rev-vdW-DF2 gives a substitutional phosphorus impurity on a host site 0.7 Å below the stepped (211) face of rhodium a h_P above the clean-surface top atomic plane of -0.92 Å, a P displacement from the ideal lattice site of 0.21 Å, a distance from the phosphorus atom to its nearest rhodium neighbor of 2.44 Å, a QTAIM charge of P of 0.01 e and a largest shift in a host atom's position of 0.25 Å.
transition-state theory on r2SCAN+rVV10 gives the reaction Ta(NMe2)5 → Ta(NMe2)4* + NMe2* (Ta(NMe2)5 = pentakis(dimethylamido)tantalum) at a full inhibitor layer of butanethiol (bound by BuSH → C4H9S* + ½ H2; 6.1 per nm²) on clean Cu(111) surface (1.48 nm² cell, gas at 10 Pa) (remark: not checked against measurements; a higher saddle may lie on the way; a surface atom is drawn up, over an unknown barrier; from a constrained structure, not a true saddle; with estimated vibrations) a log10 of the pre-exponential factor for the reaction from the adsorbed state in s⁻¹ at 250 °C of 14.1 and a log10 of the first-order rate constant for reaction of the adsorbed species, in s⁻¹, at 250 °C of -18.3.
hybrid DFT (HSE06) gives a vanadium-for-indium substitution in bixbyite In₂O₃ in Ia3̄, #206 (on the In site with 6 O neighbours at a mean 2.19 Å, net spin 1 μB at charge +1 and 2 μB at charge 0) (remark: the carrier changes its orbital on the way; such barriers missed their lab check, and real ones can be far lower) a classical electron-capture energy barrier from the crossing of the configuration-coordinate curves, initial charge +1 of 0.16 eV.
HSE06 on r2SCAN geometries predicts that a Ga atom (bonded to 5 O; 2.67 Å from the defect) at interstitial H (charge -1; as a hydroxyl; nearest metals Ga at 2.5 Å, Ga at 2.7 Å, In at 2.7 Å, Zn at 2.7 Å and Ga at 2.8 Å) in amorphous form of InGaZnO₄ (remark: such values missed their lab check; a learned potential made the glass; it may ionize in a larger cell; metals trap two of the electrons, and in HSE06 such forms are almost never as stable as charge +1; includes a lasting rearrangement of the glass) has a ⁷¹Ga quadrupolar coupling constant C_Q of 12.1 MHz.
hybrid DFT (HSE06) predicts that a vacancy of O next to a vacancy of O in Si2N2O in Cmc21 (charge -1, spin 1/2, about Cs symmetry, nucleus: O with 2 Si at 1.63 Å, 3.62 Å from the atom with the most spin) has a ¹⁷O HFC principal value Aii (lowest in magnitude) of -1.68 MHz, an intermediate-magnitude principal value of the ¹⁷O hyperfine tensor of -1.75 MHz, a ¹⁷O HFC principal value Aii (greatest in magnitude) of -3.25 MHz and a core contribution to the ¹⁷O Fermi contact term of 0.31 MHz.
rev-vdW-DF2 gives Cu(hfac)2 adsorbed on Al-terminated θ-CuAl2(001) precovered with 3.8 CH3 per nm² (1.83 nm² cell, hfac: hexafluoroacetylacetonate) (remark: the surface itself rearranges; it may split as it lands; the search may have missed a lower arrangement of the layer) a longest O-C bond length in the adsorbate of 1.50 Å, a longest C-C bond length in the adsorbate of 1.53 Å and a longest C-F bond length in the adsorbate of 1.39 Å.
transition-state theory with Eckart tunneling on r2SCAN-D4//ωB97X-D3(BJ) predicts that the gas-phase ligand exchange WH2Cp2 + AlH3 → WH3Cp + AlH2Cp (remark: not checked against measurements; in ωB97M-V at 300 °C it's limited by the products' separation, so only an upper bound; a ground state's spin is unsure; one step's saddle wasn't found in DFT; needs a change of spin, so may be far slower; strong spin-orbit coupling is left out) has a log10 of the high-pressure-limit rate constant (cm³ molecule⁻¹ s⁻¹) for the singlet pathway at 100 °C of -36.8, a log10 of the high-pressure-limit rate constant (cm³ molecule⁻¹ s⁻¹) for the singlet pathway at 200 °C of -30.0, a log10 of the high-pressure-limit rate constant (cm³ molecule⁻¹ s⁻¹) for the singlet pathway at 300 °C of -25.5 and a log10 of the high-pressure-limit rate constant (cm³ molecule⁻¹ s⁻¹) for the singlet pathway at 400 °C of -22.4.
a mean-field microkinetic model on r2SCAN+rVV10//rev-vdW-DF2 (worse than guessing on published processes) gives thermal Ir ALD on Ir(111) (Ir(COD)Cp/purge/CH₃CH₂I/purge/H₂/purge) (doses: 10 Pa for 2 s then 100 Pa for 10 s then 100 Pa for 10 s, with 5 s purges, cod: 1,5-cyclooctadiene) (remark: this model missed its lab check; the model has no sink for the precursor's carbon, so any that stays limits growth) a minimum temperature of the ALD window, scanned from 50 to 400 °C of 325 °C.